Formula  Space group  System  Functional  Result
Co2Mn2N  P4/mmm  -  DFT (PBEsol)  lattice constant a 3.715 Å; lattice constant c 3.658 Å; density 7.953 g/cm³; mean distance to the nearest neighbour 1.996 Å; shortest distance from Co to its first shell of neighbours 1.829 Å; longest distance from Co to its first shell of neighbours 2.627 Å
KLaTi2O6  P4/mmm  P4/mmm order with 33% unlike pairs  DFT-LDA  lattice constant a 3.849 Å; lattice constant c 7.743 Å; density 5.353 g/cm³; mean distance to the nearest neighbour 2.072 Å